C1 Hf2 In1 Zr1 in P4/mmm, No. 123, in the Hf2TiInC lattice by HSE06 hybrid DFT -> calculated band gap 0.00 eV